Relaxed structures from a DFT study of an O vacancy near the interface of amorphous La2O3 on amorphous HfO2

They can include metastable forms and reference structures, such as a clean host or a free molecule. Learned potentials proposed many of the starting structures, and made any amorphous part.

A periodic cell (Hf80La72O267, charge +1, net moment 1 μB), relaxed in HSE06:
419
Lattice="11 11 0 -11 11 0 0 0 24.8596" pbc="T T T"
La -9.031 9.119 0.126
La 2.005 9.271 0.107
La 1.199 4.701 0.265
O 4.49 6.148 0.324
Hf -1.267 7.177 0.348
O -2.727 13.149 0.325
La 1.232 15.682 0.271
O 4.426 17.155 0.291
Hf -1.309 18.102 0.336
O 8.31 13.191 0.371
La -3.425 10.553 0.844
O 0.616 7.49 0.887
La 7.625 10.574 0.899
O -10.225 10.833 0.87
O 0.758 10.939 0.908
O 0.603 18.308 0.893
La -6.597 12.925 1.08
La 4.415 12.953 1.126
La -3.321 4.414 1.379
O -2.169 8.546 1.421
La -3.409 15.308 1.415
O -2.093 19.555 1.402
O 0.359 3.027 1.486
O 0.268 14.095 1.508
O -5.103 8.581 1.561
O 5.959 8.579 1.581
O -1.394 5.647 1.67
O -1.576 16.691 1.781
O -8.099 8.493 2.079
O 2.927 8.675 2.059
O -4.986 11.565 2.24
O 6.071 11.586 2.328
O -7.066 14.751 2.419
O 3.739 14.785 2.388
La 4.048 16.994 2.789
La 4.136 5.917 2.901
O -4.591 5.753 2.986
La -10.183 11.815 2.957
La 0.79 11.834 3.013
O -7.702 11.82 3.136
O -4.487 16.688 3.146
La -6.432 9.768 3.19
La 4.617 9.772 3.244
O 3.297 11.863 3.224
La -3.208 18.687 3.29
La -3.245 7.752 3.394
La 0.92 7.984 3.363
O 9.508 11.195 3.368
O -2.857 14.298 3.377
La 0.815 18.945 3.386
O -2.79 3.56 3.489
O -1.431 11.154 3.476
La -0.476 15.283 3.648
La -0.287 4.301 3.665
O 1.676 5.863 3.746
O 1.534 16.86 3.864
La -3.417 12.101 4.003
La 7.67 12.361 3.97
O -1.205 7.843 4.432
O -9.874 10.036 4.418
O 1.079 2.607 4.508
O -4.363 9.44 4.481
O 1.115 10.042 4.486
O -1.289 18.845 4.512
O 6.5 9.06 4.578
La -7.409 13.741 4.565
O 0.918 13.651 4.596
La 3.491 13.804 4.57
O 4.346 4.958 5.045
O -7.124 8.271 5.024
O 4.314 16.022 4.955
La -4.382 4.597 5.1
O 3.702 8.308 5.06
La -4.13 15.407 5.186
O -5.086 13.296 5.283
O 5.828 13.353 5.296
O -1.744 15.662 5.538
La 9.928 10.042 5.655
La -1.064 10.06 5.694
O -0.876 4.39 5.827
O -3.652 6.675 5.782
O 8.479 11.851 6.115
La 2.681 10.338 6.217
La -8.316 10.373 6.191
O -2.471 11.884 6.209
La 2.575 6.283 6.322
La 2.601 17.372 6.289
O 0.826 18.831 6.375
O 0.717 7.651 6.52
La -5.286 8.276 6.517
La -1.369 6.557 6.602
La 5.516 8.187 6.599
O -8.087 12.921 6.723
La -1.103 17.512 6.72
O 2.829 13.146 6.813
La 0.588 2.582 6.878
La 0.565 13.528 6.971
O 5.072 10.427 7.103
O -5.899 10.457 7.113
O -10.367 10.881 7.127
O 0.641 10.87 7.181
La 6.648 12.144 7.392
La -4.378 12.199 7.426
O 0.913 15.868 7.448
O 1.7 4.501 7.647
O -1.742 19.798 7.603
O -1.838 8.801 7.652
O 4.296 5.834 7.905
O -7.872 8.661 7.874
O 3.112 8.676 7.885
O 4.161 16.671 7.916
O -4.552 14.409 8.135
O 6.496 14.333 8.252
La -7.05 14.474 8.294
La 4.115 14.397 8.415
La 0.717 19.9 8.526
La 0.669 8.827 8.555
O -1.374 5.947 8.887
O -5.054 8.109 9.038
O -1.496 17.154 9.013
O 5.929 8.14 9.074
O 0.501 2.33 9.287
O 0.531 13.366 9.307
La -6.613 9.947 9.379
La 4.388 9.941 9.43
O 7.503 11.171 9.449
O -3.556 11.223 9.513
La -3.235 4.803 9.633
La 8.149 8.842 9.58
O -6.563 12.336 9.595
O 4.455 12.306 9.644
La -3.331 15.839 9.583
La -2.927 8.953 9.663
La 0.551 4.862 9.891
La 0.451 15.957 9.9
La 3.912 6.617 9.976
O 1.66 7.081 10.015
O -8.883 10.304 10.001
O 2.111 10.304 10.033
La 3.885 17.62 9.95
O 1.643 18.111 10.003
La -1.309 12.02 10.203
La 9.695 11.981 10.203
O 2.857 15.115 10.309
O -0.727 20.645 10.339
O 2.872 4.036 10.364
O -0.748 9.668 10.352
O -1.793 14.453 10.52
O -1.769 3.42 10.585
La -8.868 12.419 10.688
La 2.111 12.398 10.744
O -5.134 15.1 11.14
O 5.86 15.078 11.149
La -4.921 12.802 11.291
La 6.121 12.79 11.324
O -7.088 8.58 11.542
O 3.908 8.573 11.556
O -3.158 5.928 11.77
La 1.304 8.843 11.774
O -3.158 16.916 11.782
La 1.299 19.849 11.764
O -2.678 12.222 12.107
O 8.33 12.196 12.122
O 0.08 1.33 12.209
O 0.06 12.356 12.196
O 4.395 5.901 12.336
O -3.341 9.549 12.311
O 7.66 9.539 12.33
O 4.408 16.909 12.31
O 0.904 4.669 12.405
O -0.237 7.143 12.381
O -7.178 12.672 12.376
O 3.826 12.699 12.388
O 0.895 15.668 12.4
O -0.233 18.136 12.37
La 3.117 14.971 12.714
La 3.117 3.938 12.76
Hf -4.657 5.145 12.832
Hf -4.662 16.149 12.836
La -1.382 3.238 12.895
La -1.416 14.269 12.869
La -2.355 7.678 13.121
La -2.356 18.673 13.11
O -8.975 10.709 13.222
O 2.015 10.739 13.198
Hf -6.774 7.71 13.307
Hf 4.223 7.705 13.327
O -3.819 14.319 13.357
O 7.192 14.317 13.357
O 2.223 18.469 13.541
O 2.216 7.481 13.561
Hf -2.973 10.997 13.599
Hf 8.03 10.976 13.618
O -4.992 11.775 13.579
O 6.009 11.774 13.589
O -4.785 7.186 13.672
O 6.215 7.189 13.678
Hf 0.718 6.174 13.805
Hf 0.718 17.174 13.802
Hf -7.149 11.375 13.995
Hf 3.843 11.388 14
Hf 0.397 0.569 14.122
O -1.158 9.892 14.115
O 9.854 9.881 14.125
Hf 0.38 11.583 14.116
O -6.606 9.44 14.412
O 4.383 9.45 14.412
O -1.438 1.501 14.537
O -1.438 12.524 14.525
O -5.809 15.37 14.479
O 5.195 15.369 14.472
O 1.307 2.278 14.607
O 1.324 13.267 14.604
O -0.426 4.578 14.723
O -0.427 15.57 14.714
O 2.369 5.023 14.871
O -3.113 5.849 14.859
O 2.37 16.019 14.855
O -3.113 16.846 14.862
O -0.697 7.251 15.035
Hf -4.731 13.458 14.955
Hf 6.278 13.459 14.961
O -0.695 18.244 15.033
O -6.817 12.981 15.08
O 4.198 12.975 15.099
O -3.356 8.942 15.448
O -6.567 7.054 15.466
O 4.438 7.061 15.473
O 7.645 8.948 15.454
O -3.524 11.753 15.648
Hf -4.475 7.114 15.747
O 7.471 11.752 15.665
Hf 6.533 7.117 15.751
O -8.294 10.868 15.906
O 2.709 10.871 15.906
Hf 1.113 14.697 15.942
Hf 1.106 3.704 15.956
O -2.958 3.286 16.064
Hf 4.099 4.888 16.118
Hf -1.285 8.954 16.066
O -2.961 14.287 16.058
Hf 4.098 15.891 16.106
Hf -1.284 19.944 16.069
Hf -1.6 5.489 16.154
O -0.029 11.01 16.175
O 10.974 11.008 16.187
Hf -1.595 16.481 16.151
Hf -7.067 9.098 16.405
Hf 3.937 9.105 16.41
O -5.891 11.008 16.485
O 5.112 10.999 16.505
Hf 9.266 12.439 16.655
Hf -1.739 12.45 16.658
O 2.887 3.423 16.859
O 0.404 5.656 16.894
O -5.566 14.029 16.867
O 5.447 14.021 16.881
O 2.892 14.426 16.853
O 0.409 16.653 16.889
Hf -4.179 10.244 17.022
Hf 6.825 10.24 17.041
O -2.276 7.216 17.081
O -2.279 18.212 17.077
O -0.315 2.881 17.164
O -5.084 5.572 17.191
O -5.263 8.443 17.207
O 2.22 8.377 17.191
O 5.74 8.44 17.217
Hf -7.239 12.523 17.165
Hf 3.771 12.524 17.176
O -0.316 13.893 17.151
O -5.081 16.575 17.199
O 2.218 19.369 17.185
O -2.186 10.44 17.426
O 8.822 10.441 17.437
O 3.342 6.039 17.64
Hf -9.557 10.343 17.558
Hf 1.442 10.351 17.555
O 3.34 17.032 17.64
O -0.157 8.959 17.742
O -0.157 19.949 17.747
Hf -3.899 14.666 17.849
Hf 7.113 14.653 17.862
O -2.255 4.894 18.031
O 1.852 12.375 18.043
O -2.256 15.892 18.027
O -9.149 12.366 18.053
O -3.109 12.82 18.199
O 7.917 12.818 18.214
Hf 1.433 6.593 18.306
O -7.517 10.302 18.264
O 3.477 10.312 18.27
Hf 1.433 17.587 18.306
O 1.425 4.511 19.013
Hf -6.164 6.238 18.965
Hf 4.836 6.256 18.968
O -4.756 10.294 18.975
O 6.245 10.294 18.993
O 1.426 15.504 19.016
O -0.89 12.054 19.102
O -6.379 12.681 19.131
O -0.875 1.038 19.161
Hf 0.575 2.626 19.165
Hf -2.112 6.526 19.186
O 4.621 12.676 19.154
Hf 0.578 13.626 19.158
Hf -2.116 17.521 19.186
O -2.522 8.506 19.251
O 8.478 8.502 19.251
Hf -1.15 10.015 19.324
Hf 9.859 10.001 19.338
O -4.152 6.514 19.613
O -10.06 10.285 19.577
O 0.923 10.318 19.575
O -4.15 17.518 19.636
O -0.142 6.95 19.652
O -0.145 17.944 19.655
O 4.451 4.559 19.832
O 4.457 15.549 19.846
Hf -6.527 10.786 19.932
Hf 4.469 10.777 19.946
O -3.971 14.43 19.851
O 7.033 14.407 19.869
O 2.719 6.641 20.094
O -6.22 7.918 20.094
O 4.79 7.93 20.103
Hf -4.323 8.613 20.149
O 2.713 17.628 20.098
Hf 6.69 8.622 20.174
O -1.057 3.296 20.313
Hf -2.558 12.86 20.328
O -1.054 14.297 20.304
Hf 8.449 12.846 20.355
O 1.728 2.618 20.839
Hf 2.437 4.677 20.825
O 8.484 10.74 20.804
O -2.505 10.763 20.786
O 1.723 13.602 20.844
Hf -5.74 13.845 20.772
Hf 5.27 13.831 20.792
Hf 2.436 15.661 20.829
O 3.152 9.636 21.148
O -0.653 9.114 21.246
O -7.826 9.644 21.176
O -1.928 5.853 21.297
O -1.927 16.852 21.296
O -0.644 20.108 21.254
O 5.734 9.948 21.416
O -5.254 9.955 21.394
O 0.651 5.206 21.512
Hf -9.758 9.939 21.484
Hf 1.23 9.941 21.478
O 0.652 16.201 21.52
O -6.875 12.057 21.641
O -4.287 12.684 21.61
O 4.126 12.043 21.669
O 6.711 12.67 21.655
Hf -7.391 7.627 21.849
O -3.438 7.937 21.803
O 7.583 7.942 21.823
Hf -0.171 7.022 21.929
Hf 3.613 7.648 21.856
Hf -0.174 18.014 21.929
O -7.26 14.504 22.026
O 3.743 14.491 22.032
Hf -0.888 4.039 22.264
Hf -0.889 15.03 22.264
O -4.875 15.238 22.299
O 6.139 15.225 22.322
O -1.907 2.2 22.411
O 1.543 8.125 22.434
O -1.908 13.192 22.396
O 1.547 19.11 22.434
Hf -3.631 5.944 22.515
Hf -2.42 9.562 22.517
Hf 8.599 9.56 22.547
Hf -3.636 16.938 22.503
O 3 5.843 22.6
O 2.997 16.823 22.601
O -5.614 6.668 22.694
O 5.39 6.684 22.705
O 1.122 11.418 22.72
O -9.907 11.451 22.673
Hf -8.507 13.015 22.807
Hf 2.502 12.997 22.824
Hf -6.02 10.696 23.105
Hf 5.031 10.717 23.138
O 0.646 3.129 23.364
O -2.587 4.394 23.442
O -1.296 8.07 23.355
O 0.654 14.115 23.366
O -2.603 15.381 23.423
O -1.25 19.088 23.384
Hf -3.743 13.556 23.453
Hf 7.276 13.565 23.494
Hf 4.521 4.771 23.618
Hf 4.527 15.756 23.615
O -0.365 5.763 23.67
O -6.896 8.806 23.657
O 4.13 8.828 23.659
O -0.393 16.73 23.672
O -4.309 9.428 23.819
O 6.718 9.45 23.841
O -1.893 10.718 23.954
O 9.096 10.753 23.966
O -7.628 11.586 24.11
O 3.407 11.579 24.157
O -4.942 11.969 24.168
O 6.084 11.99 24.234
O 3.079 3.4 24.381
O 3.097 14.367 24.384
O -3.555 17.629 24.446
O -3.581 6.611 24.458
La -0.488 1.426 24.572
Hf -5.308 7.738 24.643
La -0.529 12.446 24.575
Hf 5.708 7.748 24.651
O -5.139 14.603 24.748
O 5.876 14.631 24.793

A periodic cell (Hf80La72O267), relaxed in HSE06:
419
Lattice="11 11 0 -11 11 0 0 0 24.8596" pbc="T T T"
La -9.055 9.257 0.063
La 1.993 9.269 0.069
O 4.438 6.204 0.284
Hf -1.379 7.198 0.295
O 8.265 13.204 0.336
O 4.438 17.181 0.308
Hf -1.348 18.139 0.271
La 1.123 4.792 0.414
O -2.74 13.21 0.356
La 1.174 15.775 0.418
O 0.514 7.572 0.79
O 0.537 18.494 0.812
La -3.443 10.61 0.887
La 7.596 10.611 0.863
O -10.293 10.904 0.878
O 0.748 10.911 0.898
La 4.465 12.94 1.106
La -6.578 12.964 1.113
La -3.427 4.408 1.354
O -2.193 8.585 1.429
La -3.43 15.356 1.439
O -2.139 19.584 1.36
O 0.242 3.013 1.502
O 5.936 8.634 1.53
O 0.268 14.019 1.521
O -1.475 5.655 1.613
O -5.133 8.633 1.56
O -1.548 16.681 1.677
O -8.164 8.645 2.037
O 2.909 8.581 2.033
O -4.966 11.628 2.333
O 6.084 11.614 2.326
O -6.867 14.723 2.494
O 4.212 14.699 2.496
La 3.985 5.994 2.728
La 4.052 16.947 2.786
O 1.506 5.661 2.884
O 1.543 16.63 2.929
O -4.556 5.798 2.983
La -10.236 11.735 2.995
La 0.849 11.769 3.012
O -4.61 16.83 3.007
La 0.791 7.901 3.19
La 4.62 9.747 3.211
La -6.462 9.793 3.215
O 3.334 11.793 3.215
O -7.753 11.864 3.182
La -3.187 18.745 3.231
La 0.845 18.858 3.231
O -2.885 3.465 3.409
La -3.279 7.776 3.385
O 9.505 11.143 3.464
O -1.483 11.312 3.532
O -2.945 14.47 3.541
La -0.463 4.232 3.551
La -0.371 15.174 3.61
La -3.458 12.216 4.132
La 7.632 12.25 4.061
O -1.21 7.806 4.391
O 1.122 9.913 4.385
O -1.21 18.671 4.411
O 1.084 20.912 4.436
O 0.926 2.618 4.47
O 6.809 9.415 4.485
O -4.375 9.457 4.495
O 1.147 13.596 4.484
La 3.61 13.727 4.594
La -7.628 13.785 4.56
La -4.342 4.611 5.026
O 4.069 5.083 4.957
O -7.089 8.225 4.975
O 4.017 8.302 5.03
La -4.592 15.553 4.988
O 4.243 16.041 4.992
O 5.944 13.386 5.462
La -1.081 10.021 5.648
O -5.263 13.468 5.62
O -3.652 6.675 5.741
La 9.845 9.932 5.659
O -1.139 4.318 5.758
O -0.697 15.321 5.85
La -8.397 10.322 6.237
La 2.743 10.353 6.158
O 8.702 11.948 6.244
O -2.618 11.736 6.264
La 2.804 6.521 6.519
O 0.746 7.495 6.483
La -5.25 8.301 6.486
La 6.048 8.4 6.533
La -1.354 6.506 6.602
O -8.391 12.752 6.606
La 2.827 17.315 6.571
La -1.283 17.384 6.626
O 0.776 18.479 6.552
O 2.939 12.826 6.716
La 0.267 2.542 6.8
La 0.657 13.572 6.885
O -5.962 10.431 7.116
O 5.155 10.416 7.132
O 0.65 10.767 7.061
O -10.468 10.526 7.174
O 8.457 8.668 7.285
La 6.74 12.108 7.477
O 1.509 4.413 7.594
O -1.807 8.758 7.597
La -4.418 12.162 7.561
O 1.829 15.438 7.706
O 3.043 8.646 7.771
O -7.786 8.422 7.861
O 4.228 5.465 8.045
O 4.506 16.515 8.047
La -7.524 14.301 8.245
La 3.941 14.271 8.419
La 0.631 8.857 8.503
La 0.813 19.627 8.599
O 6.541 13.97 8.791
O -1.43 5.948 8.89
O -1.253 17.19 8.934
O -5.035 7.971 9.096
O 5.894 8.024 9.087
O 0.512 2.172 9.202
O 0.495 13.212 9.247
O -3.448 13.51 9.269
La 4.345 9.831 9.383
La -6.477 9.904 9.41
O -4.046 10.788 9.546
O 7.515 11.028 9.473
O -6.617 12.365 9.49
La 8.087 8.753 9.591
La -3.27 4.783 9.7
La -2.89 8.861 9.688
O 4.373 12.161 9.659
La -3.074 15.763 9.697
La 0.494 4.867 9.91
O 1.732 6.999 9.989
O -8.807 10.177 9.976
O 2.111 10.179 9.999
La 0.677 15.843 9.995
La 4.152 17.57 10.031
La 4.033 6.434 10.062
La -1.44 12.202 10.089
O 1.855 17.986 10.094
O -0.778 9.777 10.245
La 9.683 11.899 10.176
O -0.75 20.577 10.183
O 2.75 3.902 10.411
O 2.847 14.783 10.456
O -1.65 3.485 10.582
La -8.909 12.292 10.702
O -1.349 14.704 10.72
La 2.055 12.288 10.781
O -5.11 15.217 11.067
La -4.918 12.85 11.163
La 6.07 12.818 11.178
O 5.838 15.128 11.26
O 3.918 8.482 11.556
O -7.003 8.561 11.597
La 1.346 8.76 11.72
O -3.151 5.938 11.8
O -3.14 16.965 11.772
La 1.424 19.786 11.783
O -2.695 12.261 12.046
O 8.303 12.227 12.068
O 0.066 1.256 12.192
O 0.052 12.358 12.227
O -3.306 9.549 12.338
O 7.706 9.538 12.321
O -7.197 12.629 12.342
O 0.879 4.664 12.435
O 4.346 5.833 12.409
O -0.239 7.131 12.37
O 3.833 12.631 12.379
O 4.418 16.899 12.415
O -0.163 18.165 12.418
O 1.013 15.711 12.482
La 3.051 3.854 12.804
La 3.179 14.882 12.818
Hf -4.657 16.154 12.815
La -1.361 3.229 12.878
Hf -4.619 5.154 12.923
La -1.317 14.283 12.956
La -2.346 7.694 13.148
La -2.311 18.682 13.126
O -8.961 10.698 13.212
O 2.025 10.717 13.171
Hf 4.207 7.668 13.347
O -3.802 14.349 13.327
Hf -6.729 7.704 13.373
O 7.238 14.327 13.41
O 2.197 7.486 13.587
Hf -2.973 11.044 13.557
Hf 8.022 11.014 13.572
O -4.979 11.798 13.569
O 6.02 11.768 13.591
O 2.264 18.523 13.633
O -4.747 7.21 13.729
O 6.214 7.181 13.671
Hf 0.703 6.175 13.823
Hf 0.783 17.195 13.862
Hf -7.118 11.375 13.98
Hf 3.873 11.367 13.988
Hf 0.398 0.545 14.119
O -1.146 9.892 14.126
O 9.858 9.89 14.133
Hf 0.394 11.554 14.094
O 4.384 9.421 14.41
O -6.573 9.454 14.448
O -1.435 1.494 14.521
O -1.452 12.488 14.518
O -5.781 15.374 14.489
O 5.218 15.364 14.527
O 1.293 2.29 14.575
O 1.28 13.28 14.628
O -0.435 4.572 14.734
O -0.39 15.603 14.755
O 2.359 5.023 14.876
O -3.122 5.83 14.879
Hf -4.724 13.482 14.926
O 2.397 16.033 14.925
O -3.088 16.87 14.872
O -0.712 7.252 15.046
Hf 6.281 13.45 14.958
O -6.823 12.996 15.052
O 4.174 12.989 15.067
O -0.677 18.264 15.065
O 4.436 7.044 15.481
O -6.529 7.066 15.52
O 7.644 8.945 15.459
O -3.352 8.959 15.485
O -3.532 11.77 15.648
Hf 6.535 7.12 15.744
O 7.478 11.766 15.662
Hf -4.433 7.131 15.806
O -8.294 10.879 15.904
O 2.695 10.864 15.888
Hf 1.102 3.701 15.955
O -2.954 14.298 16.043
Hf 1.122 14.7 15.987
O -2.935 3.299 16.083
Hf 4.105 4.892 16.114
Hf -1.291 8.971 16.062
Hf -1.285 19.966 16.073
O -0.027 0.026 16.189
Hf -1.612 5.457 16.171
O -0.036 11.019 16.181
Hf 4.116 15.895 16.152
Hf -1.582 16.511 16.171
Hf -7.052 9.115 16.43
Hf 3.929 9.104 16.404
O -5.891 11.028 16.494
O 5.105 11.006 16.458
Hf -1.741 12.457 16.627
Hf 9.26 12.455 16.65
O 2.889 3.428 16.85
O 0.396 5.659 16.893
O -5.559 14.025 16.86
O 5.451 14.004 16.878
O 2.909 14.424 16.885
O 0.415 16.669 16.916
Hf -4.174 10.278 17.036
Hf 6.819 10.251 17.018
O -2.322 7.197 17.076
O -2.274 18.231 17.093
O -0.323 2.898 17.163
O -5.075 5.569 17.245
O 2.215 8.38 17.194
O 5.734 8.448 17.208
Hf -7.237 12.536 17.161
Hf 3.761 12.521 17.163
O -0.327 13.896 17.173
O -5.084 16.577 17.203
O 2.226 19.384 17.206
O -5.248 8.469 17.254
O -2.178 10.473 17.435
O 8.814 10.455 17.431
Hf 1.432 10.358 17.544
O 3.334 6.035 17.639
Hf -9.556 10.365 17.555
O -0.169 8.962 17.74
O 3.345 17.046 17.666
O -0.155 19.972 17.749
Hf -3.892 14.661 17.842
Hf 7.104 14.656 17.867
O -9.155 12.39 18.044
O 1.836 12.383 18.039
O -2.265 15.907 18.034
O -2.26 4.893 18.06
O 3.478 10.336 18.243
O -3.08 12.835 18.201
O 7.909 12.824 18.215
Hf 1.422 6.606 18.303
O -7.52 10.332 18.266
Hf 1.437 17.618 18.317
O 1.416 4.523 19.014
Hf -6.168 6.254 18.996
Hf 4.827 6.256 18.961
O -4.765 10.347 18.988
O 6.229 10.317 18.965
O 1.421 15.515 19.025
O -6.399 12.712 19.139
O 4.604 12.697 19.139
O -0.886 1.066 19.153
Hf 0.569 2.644 19.171
Hf -2.129 6.542 19.191
O -2.542 8.526 19.234
O -0.885 12.062 19.198
Hf 0.562 13.637 19.181
Hf -2.123 17.541 19.19
O 8.47 8.523 19.25
Hf -1.156 10.025 19.331
Hf 9.849 10.029 19.326
O -0.16 6.973 19.645
O -10.071 10.331 19.569
O 0.925 10.312 19.559
O -4.161 17.529 19.637
O -4.162 6.53 19.667
O -0.149 17.971 19.657
O -3.993 14.427 19.848
O 4.43 4.577 19.854
Hf -6.541 10.821 19.942
Hf 4.455 10.803 19.928
O 7.009 14.419 19.868
O 4.428 15.563 19.864
O 2.696 6.661 20.084
O 4.768 7.947 20.069
O -6.229 7.952 20.096
Hf 6.668 8.64 20.143
Hf -4.333 8.657 20.149
O 2.704 17.654 20.104
O -1.062 3.321 20.314
Hf -2.565 12.878 20.349
Hf 8.439 12.874 20.345
O -1.069 14.327 20.321
Hf 2.418 4.698 20.832
O -2.549 10.768 20.784
O 8.467 10.775 20.781
Hf 5.238 13.847 20.796
Hf -5.758 13.863 20.79
Hf 2.42 15.684 20.839
O 1.71 2.636 20.852
O 1.705 13.624 20.863
O 3.141 9.665 21.133
O -0.665 9.155 21.245
O -7.85 9.673 21.158
O -0.656 20.148 21.236
O -1.945 5.891 21.29
O -1.938 16.886 21.289
O -5.278 9.986 21.405
O 5.72 9.972 21.386
O 0.631 5.238 21.505
Hf -9.777 9.979 21.474
Hf 1.219 9.975 21.471
O 0.635 16.224 21.514
O 4.108 12.072 21.647
O -4.305 12.706 21.643
O 6.689 12.685 21.645
O -6.889 12.087 21.655
Hf -7.405 7.67 21.846
Hf 3.598 7.671 21.826
O -3.462 7.983 21.807
O 7.546 7.971 21.798
Hf -0.19 7.053 21.927
Hf -0.182 18.042 21.914
O -7.287 14.521 22.052
O 3.713 14.506 22.062
Hf -0.893 4.072 22.273
Hf -0.887 15.054 22.285
O -4.9 15.263 22.294
O 6.099 15.267 22.286
O -1.924 2.23 22.401
O 1.529 8.159 22.425
O -1.92 13.215 22.413
O 1.529 19.153 22.425
Hf -3.666 5.974 22.476
Hf -2.455 9.61 22.531
Hf 8.565 9.595 22.516
Hf -3.66 16.964 22.473
O 2.988 5.874 22.573
O 2.984 16.863 22.589
O -5.639 6.715 22.698
O 5.369 6.717 22.678
O 1.099 11.445 22.721
O -9.906 11.461 22.704
Hf -8.546 13.065 22.849
Hf 2.454 13.049 22.86
Hf -6.022 10.752 23.116
Hf 5 10.753 23.1
O -1.332 8.11 23.329
O -1.307 19.097 23.323
O 0.631 3.155 23.367
O -2.625 4.427 23.414
O 0.637 14.134 23.387
O -2.618 15.42 23.409
Hf -3.75 13.602 23.471
Hf 7.254 13.594 23.458
Hf 4.482 4.794 23.619
O -6.904 8.858 23.649
O 4.114 8.865 23.626
Hf 4.485 15.79 23.618
O -0.401 5.796 23.659
O -0.388 16.77 23.671
O -4.319 9.479 23.832
O 6.7 9.482 23.805
O 9.09 10.762 23.944
O -1.926 10.756 23.98
O -7.639 11.624 24.131
O 3.381 11.613 24.131
O -4.951 12.011 24.212
O 6.062 12.005 24.212
O 3.052 3.463 24.437
O -3.595 6.661 24.433
O 3.061 14.447 24.449
O -3.584 17.66 24.416
La -0.532 1.482 24.569
Hf -5.327 7.786 24.637
Hf 5.694 7.789 24.605
La -0.534 12.467 24.599
O 5.854 14.641 24.729
O -5.143 14.658 24.749
